Computed values

crystal & system & method & remark & result \\
\hline
methylated amorphous SiO2 with 2.8 Si-CH3/nm² and 1.4 OH/nm² (model of SiOCH) & reaction O-H* + Ru(cymene)(chd) → O-Ru(chd)(cymene·H)* (Ru(cymene)(chd) = (1,3-cyclohexadiene)(p-cymene)ruthenium) at a full inhibitor layer of (dimethylamino)trimethylsilane (bound by SiMe3(NMe2) + H* → SiC3H9* + C2H7N; 0.7 per nm²), 1.45 nm² supercell & optB88-vdW//r²SCAN+rVV10 & not checked against measurements; one patch of a glass that a learned potential made; the slab may have a lower form & energy of the adsorbed products relative to the separated reactants 0.11 eV \\
pristine Ru(0001) & reaction EtOH → OEt* + H* (by O-H scission; EtOH = ethanol), 1.01 nm² supercell & optB88-vdW//r²SCAN+rVV10 & not checked against measurements & energy of the adsorbed products relative to the separated reactants -1.49 eV \\
MoO2Cl2* → MoO2Cl* + Cl* on Mo(110) & - & RPBE//rev-vdW-DF2 & this method puts whole depositions too far uphill & ΔEr (each adsorbed species calculated separately) -0.48 eV \\
CoH(PF3)2* → CoH(PF3)* + PF3* on Si-terminated CoSi2(111) & - & r²SCAN+rVV10//rev-vdW-DF2 & this method puts whole depositions too far uphill & ΔEr (each adsorbed species calculated separately) -0.96 eV \\
Ir(C2H5)Cl2* → Ir(C2H4)Cl2* + H* on Ir(111) & - & RPBE//rev-vdW-DF2 & this method puts whole depositions too far uphill & ΔEr (each adsorbed species calculated separately) -0.11 eV \\
amorphous HfO2 with 6.7 OH per nm² & reaction [C5H7O2]* + HfCp2Me2 → Me* + [C5H7O2]Hf(C5H5)2Me* (HfCp2Me2 = bis(cyclopentadienyl)dimethylhafnium) at a full inhibitor layer of acetylacetone (enol) (bound by Hacac + OH* → C5H7O2* + H2O; 3.3 per nm²), less one molecule per cell,, 1.19 nm² cell & rev-vdW-DF2//r²SCAN+rVV10 & not checked against measurements; a product has no bond to the surface, and might desorb; one patch of a glass that a learned potential made & energy of the adsorbed products relative to the separated reactants 0.13 eV \\
otherwise clean Si0.5Ge0.5(001)(2×1) of an unrelaxed epilayer lattice-locked to silicon, −2.0% biaxial strain & reaction PH* → P* + H* (decomposition of an adsorbed fragment; the group's H moves to a surface Ge atom that is bonded to its site) bridging neighbouring atoms of two dimers in one row (Si and Si), 2.36 nm² surface cell & rev-vdW-DF2//r²SCAN+rVV10 & not checked against measurements; one random arrangement of the alloy; the reference surface relaxed to a lower form & energy of the products relative to the reactants 0.49 eV; ΔE_rxn, product at the best site found -0.31 eV \\
reaction Mo(N(CH3)2)3* → Mo(N(CH3)2)2* + N(CH3)2* on Mo/N-terminated β-Mo2N(001) & - & optB88-vdW//rev-vdW-DF2 & this method puts whole depositions too far uphill & ΔEr (each adsorbed species calculated separately) 0.09 eV \\